First-principles data

Compound, Space group, Theory, Remark, Formation energy per atom [eV atom⁻¹]
Hf₃Ir₃GaGe₂, "P6̄2m, no. 189", HSE, doubtful: it includes the strain energy of another functional's geometry, -1.01
In₂AlAs₂Sb, "Cm, no. 8", PET-OMAD-S (machine-learned potential), -, -0.20
Ti₄Ag₃AuZn₈, "I4/mmm, no. 139", r²SCAN, doubtful: it includes the strain energy of another functional's geometry, -0.08
Cu₂HgSiTe₂S₂, "Fmm2, no. 42", vdW-DF2, -, -0.23
ZrNbTaAu₂, "Cmcm, no. 63", vdW-DF3-opt1, doubtful: it includes the strain energy of another functional's geometry, -0.28
PbGa₂O₄, "Fd3̄m, no. 227", r²SCAN, -, -1.70
CaY2O4, Fd-3m, r²SCAN, -, -3.64
Au₆GeBi₂, "P3̄m1, no. 164", GGA-PBEsol, -, 0.02
ordered Hf₀.₈Ti₀.₂Zn, "P4/mmm, no. 123", PET-OMat-S+D3(BJ) (machine-learned potential), -, -0.21
VW₂, "I4/mmm, no. 139", vdW-DF-cx, doubtful: it includes the strain energy of another functional's geometry, -0.09
SrCuBi, "P6₃/mmc, no. 194", MACE-MPA-0 (machine-learned potential), -, -0.53
SrRh₂As₂, "P2₁/c, no. 14", r2SCAN+SOC, doubtful: it includes the strain energy of another functional's geometry, -0.90